{"compound": "HfNZr3", "space_group": "No. 221", "method": "SCAN", "formation energy [eV/atom]": -0.82}
{"compound": "P2Pd", "space_group": "No. 15", "method": "B3PW91", "calculated minimum direct band gap [eV]": 1.828}
{"compound": "Al5As3Sb2", "space_group": "No. 44", "method": "WC", "hole effective mass (harmonic mean over directions) [mₑ]": 0.306}
{"compound": "Al3RuTi2", "space_group": "No. 156", "method": "HSE06", "calculated band-gap energy [eV]": 0.00}
{"compound": "CoSi", "space_group": "No. 194", "method": "r2SCAN", "formation energy [eV/atom]": -0.23, "measured": "CoSi (P213): formation enthalpy = -95.9 kJ/mol (298 K)"}
{"compound": "CdS4SeZn4", "space_group": "No. 119", "method": "SevenNet-0 (machine-learned potential)", "lowest optical-branch frequency at the BZ center (negative for an imaginary mode) [cm^-1]": 52.66}
{"compound": "Mn3PdAs", "space_group": "P-4m2", "method": "r2SCAN", "formation energy [eV/atom]": -0.03}
{"compound": "HgCd4STe4", "space_group": "R3m", "method": "HSEsol", "calculated minimum direct band gap [eV]": 0.674, "hole effective mass (harmonic mean over directions) [mₑ]": 0.172}